Relaxed structures from a DFT study of the etch step (*Ge)3GeF + H2O(g) → (*Ge)2GeF(OH) + *GeH (H2O breaking the Ge-Ge back bond) on Ge(111), with one F on each top Ge atom

They can include metastable forms and reference structures, such as a clean host or a free molecule. Learned potentials proposed many of the starting structures, and made any amorphous part.

A slab (F9Ge54H11O), relaxed in r2SCAN+rVV10 with the first 27 atoms held:
75
Lattice="11.9997 0 0 -5.9999 10.3921 0 0 0 25" pbc="T T F"
H 0 0 6
H 4 0 6
H 8 0 6
H -2 3.464 6
H 2 3.464 6
H 6 3.464 6
H -4 6.928 6
H 0 6.928 6
H 4 6.928 6
Ge 0 0 7.541
Ge 4 0 7.541
Ge 8 0 7.541
Ge -2 3.464 7.541
Ge 2 3.464 7.541
Ge 6 3.464 7.541
Ge -4 6.928 7.541
Ge 0 6.928 7.541
Ge 4 6.928 7.541
Ge 0 2.309 8.358
Ge 4 2.309 8.358
Ge 8 2.309 8.358
Ge -2 5.773 8.358
Ge 2 5.773 8.358
Ge 6 5.773 8.358
Ge -4 9.237 8.358
Ge 0 9.237 8.358
Ge 4 9.237 8.358
Ge -0.008 2.305 10.797
Ge 4.003 2.307 10.773
Ge 8.006 2.307 10.794
Ge -1.997 5.771 10.795
Ge 2 5.781 10.797
Ge 6.006 5.779 10.797
Ge -4.003 9.228 10.797
Ge 0.004 9.233 10.794
Ge 4.005 9.234 10.805
Ge 9.996 1.147 11.644
Ge 2.008 1.153 11.58
Ge 5.999 1.155 11.587
Ge 0.005 4.616 11.615
Ge 4.004 4.611 11.579
Ge 8.005 4.616 11.617
Ge -1.995 8.079 11.616
Ge 2.005 8.089 11.644
Ge 6.001 8.081 11.658
Ge 6.025 1.143 14.019
Ge 2.028 1.156 14.012
Ge 4.013 4.6 14.01
Ge 10.001 1.143 14.109
Ge 0.013 4.612 14.065
Ge 8.005 4.611 14.067
Ge -1.99 8.083 14.067
Ge 2.011 8.088 14.109
Ge 6.002 8.081 14.131
Ge 0.045 0.026 14.801
Ge 4.023 0.009 14.781
Ge 6.003 3.444 14.782
Ge -1.988 3.463 14.813
Ge 2.023 3.453 14.783
Ge -3.981 6.918 14.818
Ge 0.008 6.919 14.813
Ge 3.999 6.879 14.809
Ge 7.991 0.006 14.876
F 4.005 0.025 16.517
F 0.236 0.246 16.534
F 2.041 3.439 16.518
F 5.979 3.455 16.517
F 3.894 6.574 16.534
F 7.64 0.205 16.565
F -1.983 3.467 16.552
F -3.968 6.911 16.557
F 0.008 6.913 16.552
O 4.024 9.207 16.627
H 3.76 8.477 17.201
H 4.578 9.785 17.168

A slab (F9Ge54H11O), relaxed in r2SCAN+rVV10 with the first 27 atoms held:
75
Lattice="11.9997 0 0 -5.9999 10.3921 0 0 0 25" pbc="T T F"
H 0 0 6
H 4 0 6
H 8 0 6
H -2 3.464 6
H 2 3.464 6
H 6 3.464 6
H -4 6.928 6
H 0 6.928 6
H 4 6.928 6
Ge 0 0 7.541
Ge 4 0 7.541
Ge 8 0 7.541
Ge -2 3.464 7.541
Ge 2 3.464 7.541
Ge 6 3.464 7.541
Ge -4 6.928 7.541
Ge 0 6.928 7.541
Ge 4 6.928 7.541
Ge 0 2.309 8.358
Ge 4 2.309 8.358
Ge 8 2.309 8.358
Ge -2 5.773 8.358
Ge 2 5.773 8.358
Ge 6 5.773 8.358
Ge -4 9.237 8.358
Ge 0 9.237 8.358
Ge 4 9.237 8.358
Ge -0.001 2.305 10.789
Ge 4.003 2.342 10.804
Ge 8.006 2.305 10.789
Ge -1.997 5.779 10.785
Ge 2.03 5.757 10.802
Ge 5.975 5.757 10.802
Ge -3.995 9.233 10.789
Ge 0.002 9.234 10.789
Ge 4.003 9.235 10.791
Ge 10.004 1.149 11.619
Ge 2.01 1.154 11.588
Ge 5.999 1.154 11.589
Ge 0.006 4.621 11.582
Ge 8.002 4.621 11.582
Ge -1.995 8.083 11.622
Ge 2.003 8.073 11.596
Ge 6.006 8.073 11.595
Ge 4.004 4.621 11.755
Ge 1.996 1.135 14.027
Ge 6.015 1.134 14.027
Ge -0.009 4.618 14.017
Ge 8.021 4.618 14.018
Ge 2.01 8.067 14.036
Ge 6 8.067 14.034
Ge 10.006 1.142 14.072
Ge -1.994 8.081 14.079
Ge 4.006 4.597 14.301
Ge 4.007 0.011 14.79
Ge 1.938 3.422 14.813
Ge 6.076 3.421 14.813
Ge -1.993 3.46 14.789
Ge 0.015 6.916 14.79
Ge 7.999 6.916 14.789
Ge 2.004 10.369 14.795
Ge 6.011 10.368 14.795
Ge 4.007 6.967 14.865
F 4.011 0.08 16.529
F 1.637 3.294 16.538
F 6.379 3.296 16.538
F -1.989 3.497 16.524
F 0.05 6.88 16.528
F 7.97 6.882 16.527
F -5.948 10.37 16.53
F 1.968 10.371 16.53
F 4.012 7.328 16.561
O 4.01 4.463 17.021
H 3.234 4.082 17.449
H 4.784 4.073 17.444

A slab (F9Ge54H11O), relaxed in r2SCAN+rVV10 with the first 27 atoms held:
75
Lattice="11.9997 0 0 -5.9999 10.3921 0 0 0 25" pbc="T T F"
H 0 0 6
H 4 0 6
H 8 0 6
H -2 3.464 6
H 2 3.464 6
H 6 3.464 6
H -4 6.928 6
H 0 6.928 6
H 4 6.928 6
Ge 0 0 7.541
Ge 4 0 7.541
Ge 8 0 7.541
Ge -2 3.464 7.541
Ge 2 3.464 7.541
Ge 6 3.464 7.541
Ge -4 6.928 7.541
Ge 0 6.928 7.541
Ge 4 6.928 7.541
Ge 0 2.309 8.358
Ge 4 2.309 8.358
Ge 8 2.309 8.358
Ge -2 5.773 8.358
Ge 2 5.773 8.358
Ge 6 5.773 8.358
Ge -4 9.237 8.358
Ge 0 9.237 8.358
Ge 4 9.237 8.358
Ge 3.999 2.237 10.745
Ge -0.006 2.317 10.796
Ge 8.009 2.316 10.796
Ge -1.999 5.782 10.796
Ge 2.015 5.767 10.794
Ge 5.986 5.763 10.794
Ge -4.024 9.214 10.809
Ge 0.025 9.217 10.808
Ge 4.002 9.252 10.808
Ge 4.001 4.522 11.502
Ge 1.991 1.145 11.592
Ge 6.012 1.148 11.591
Ge 0.006 4.63 11.612
Ge 8 4.629 11.614
Ge -1.997 8.091 11.622
Ge 10.003 1.165 11.654
Ge 2.036 8.071 11.668
Ge 5.968 8.067 11.671
Ge 4.01 4.576 13.906
H 4.014 6.114 13.923
Ge 2.029 1.261 14.026
Ge 5.986 1.256 14.025
Ge 10.004 1.187 14.119
Ge -0.007 4.68 14.061
Ge 8.019 4.681 14.063
Ge -1.992 8.15 14.072
Ge 1.989 8.165 14.135
Ge 6.028 8.172 14.138
Ge 0.073 0.11 14.83
Ge 4.007 0.083 14.789
Ge 7.942 0.103 14.828
Ge -1.992 3.511 14.819
Ge 2.013 3.563 14.791
Ge 6.005 3.556 14.789
Ge -3.979 6.984 14.831
Ge -0.004 6.982 14.831
Ge 4.009 7.571 15.38
O 4.008 6.082 16.337
F 4.01 0.071 16.524
F 2.066 3.526 16.523
F 5.95 3.521 16.521
F 0.231 0.199 16.555
F 7.781 0.198 16.552
F -1.988 3.539 16.555
F -3.975 6.936 16.569
F -0.003 6.935 16.569
F 4.001 8.825 16.603
H 4.004 6.25 17.289
